trigonal InAl₅N₆(101̄0) (space group P31m), 14.4 Å thick film by r²SCAN -> CBM depth below vacuum 3.3 eV
orthorhombic AlGa₂As₃(010) (space group Imm2), 12.1 Å thick film by PBE+D3 -> CBM depth below vacuum 4.1 eV
rhombohedral GeTe(112̄0), 4.2 Å thick film by HSE -> CBM depth below vacuum 3.9 eV [experiment: GeTe (R3m): electron affinity 4.2 eV (2e+20 carriers per cm³, from Al-Al2O3-GeTe junction, tunnelling)]
monoclinic Ge₂Si₃(100) (space group C2/m), 9.8 Å thick hydrogen-passivated film by PBE0@PBE -> CBM depth below vacuum 2.8 eV
Cd3SSeTe (space group Cm), (010) surface, 8.7 Å film by PBE+D3 -> CBM depth below vacuum 4.1 eV
monoclinic BiS₂(001) (space group C2/m), 4.4 Å thick film by GGA-PBEsol -> CBM depth below vacuum 4.1 eV
rhombohedral BP(112̄0) (space group R3̄m), 9.7 Å thick film by HSE -> CBM depth below vacuum 4.7 eV
SrTe, thin (001)-oriented layer, around 13 Å in thickness by GGA-PBE -> CBM depth below vacuum 2.6 eV
orthorhombic BN (space group Fmm2), isolated sheet, 5-layer-thick film by rev-vdW-DF2 -> CBM depth below vacuum 1.8 eV [experiment: BN (cubic, F-43m): electron affinity -0.3 eV]
Sn3SeS5, sheet by PBE+D3(BJ) (remark: doubtful) -> CBM depth below vacuum 4.9 eV
HgCdS₂, thin (112̄0)-oriented layer, t_film ≈ 8 Å, surface ∥ parent {110}_cubic, outermost S → Te by GGA-PBE -> CBM depth below vacuum 4.1 eV
AlBN₂, thin (112̄0)-oriented layer, thickness ≈ 7 Å, indices referred to the ordered cell, Ga substituted for the outermost Al by GGA-PBE -> CBM depth below vacuum 3.1 eV
rhombohedral Bi₂SnMg(112̄0) (space group R3m), 9.7 Å thick film by revPBE -> CBM depth below vacuum 4.0 eV
monoclinic Sb₄Se₃Te₃ (space group Pm), isolated sheet, 2-layer-thick film by r2SCAN+D3(BJ) -> CBM depth below vacuum 4.2 eV
thortveitite-type Mg₂As₂O₇(110) (space group C2/m), 10.2 Å thick film by PBE+D3(BJ) -> CBM depth below vacuum 4.5 eV
SiS₂, thin (110)-oriented layer, around 14 Å in thickness by r²SCAN -> CBM depth below vacuum 4.3 eV
trigonal GaInSb₂(112̄0) (space group P3m1), 8.9 Å thick film by DFT-LDA -> CBM depth below vacuum 3.9 eV
Na2PtH6 (space group Fm-3m), (110) surface, 5.1 Å film by DFT-LDA -> CBM depth below vacuum 2.3 eV
monoclinic Pb₆S₃Se₂Te(100) (space group C2/m), 12.8 Å thick film by GGA-PBEsol -> CBM depth below vacuum 3.7 eV
ferroelectric LiNbO3 (space group R3c), (11-20) surface, 7.6 Å film by HSE06@PBE -> CBM depth below vacuum 3.6 eV [experiment: LiNbO3 (R3c): electron affinity 1.5 eV]
monoclinic GaAlO₃(100) (space group C2/m), 17.7 Å thick film by GGA-PBE -> CBM depth below vacuum 3.8 eV
rhombohedral B₂NP(112̄0) (space group R3m), 5.8 Å thick film by GGA-PBE -> CBM depth below vacuum 4.2 eV
rhombohedral HgCdSTe(112̄0) (space group R3m), 4.4 Å thick film by GGA-PBEsol -> CBM depth below vacuum 3.9 eV
rhombohedral In₂NP(112̄0) (space group R3m), 7.6 Å thick film by GGA-PBE -> CBM depth below vacuum 4.5 eV